Q: What does r2SCAN+rVV10 give for the reaction [C5H9O2]* + Hf(NMe2)4 → NMe2* + [C5H9O2]Hf(NMe2)3 (Hf(NMe2)4 = tetrakis(dimethylamido)hafnium) at a full inhibitor layer of pivalic acid (bound by tBuCOOH + OH* → C5H9O2* + H2O; 2.8 per nm²), less one molecule per cell, on a-SiO2 with a surface OH coverage of 4.1 per nm² (surface cell area 1.45 nm²) (remark: an unconfirmed saddle; one patch of a glass that a learned potential made; the slab has a lower form)?
A: The r‡(Hf–O) for the reacting atoms is 3.95 Å, the r‡(N–Si) for the reacting atoms is 2.65 Å, the r‡(Hf–N) for the reacting atoms is 2.24 Å and the r‡(O–Si) for the reacting atoms is 1.68 Å.